Computed values

[ωB97X-D3(BJ)] gaseous ZrF4(PMe3)⁺, doublet, cation of: tetrafluoro(trimethylphosphine)zirconium: widest F–Zr–P angle = 180 deg